Simulation summary

formula, symmetry, case, theory, remark, result
molybdenum phosphide MoP, #187, "freestanding 1.11-nm-thick (0001)-oriented thin film, 7 atomic layers, both faces Mo-terminated, with 5.5 N atoms/nm² adsorbed in an ordered layer on the top face, 300 K, current along [1-100]", PBEsol on rescaled r2SCAN geometries, not checked against measurements, ballistic conductance per unit width G/W 7.37 G₀/nm; ballistic conductance per unit cross-sectional area 0.517 ×10¹⁵ S/m²; bulk-normalized ballistic conductance per area 0.834; σ/σ_bulk (same constant τ) 0.360; ballistic conductance relative to the clean film along the same crystal direction 0.742
molybdenum silicide Mo3Si, #223, "freestanding 0.67-nm-thick (100)-oriented thin film, 5 atomic layers, both faces Mo/Si-terminated, 300 K, current along the less conductive in-plane <100> axis", RPBE on rescaled r2SCAN geometries, not checked against measurements, width-normalized ballistic conductance at ΔEF = -0.2 eV 6.47 G₀/nm; width-normalized ballistic conductance at ΔEF = -0.1 eV 6.87 G₀/nm; width-normalized ballistic conductance at ΔEF = +0.1 eV 7.19 G₀/nm; width-normalized ballistic conductance at ΔEF = +0.2 eV 7.74 G₀/nm
niobium arsenide NbAs, #109, "freestanding 0.59-nm-thick (001)-oriented thin film, 4 atomic layers, unlike faces with the top one Nb-terminated, with 8.3 H atoms/nm² adsorbed in an ordered layer on the top face, 300 K, current along the more conductive in-plane <100> axis", PBEsol + non-self-consistent spin-orbit coupling on rescaled r2SCAN geometries, not checked against measurements; functionals differ widely on its moments, width-normalized ballistic conductance at ΔEF = -0.2 eV 4.20 G₀/nm; width-normalized ballistic conductance at ΔEF = -0.1 eV 5.14 G₀/nm; width-normalized ballistic conductance at ΔEF = +0.1 eV 4.16 G₀/nm; width-normalized ballistic conductance at ΔEF = +0.2 eV 2.75 G₀/nm
Al-Sc compound Al3Sc, #221, "freestanding 0.72-nm-thick (110)-oriented thin film, 5 atomic layers, both faces Al-terminated, with 4.2 O atoms/nm² adsorbed in an ordered layer on the top face, 300 K, current along [1-10]", DFT (r2SCAN), not checked against measurements, width-normalized ballistic conductance at ΔEF = -0.2 eV 3.16 G₀/nm; width-normalized ballistic conductance at ΔEF = -0.1 eV 2.69 G₀/nm; width-normalized ballistic conductance at ΔEF = +0.1 eV 2.89 G₀/nm; width-normalized ballistic conductance at ΔEF = +0.2 eV 2.75 G₀/nm